We ran TASK on defect complex of C_O and H near the interface of amorphous SiO2 on amorphous InGaZnO4 (1.7 Å into the amorphous InGaZnO4 from interface 1) (remark: one site in one model; shallow levels aren't counted; the passivant doesn't stay bonded at the defect; a nearby site is lower; a lower state of another sort isn't counted; includes a wider rearrangement of the stack; its depth differs with its charge) and found that its equilibrium charge state for EF = E_VBM of a-InGaZnO4 is 7 e and its stable charge state at the CBM of amorphous InGaZnO4 is -1 e.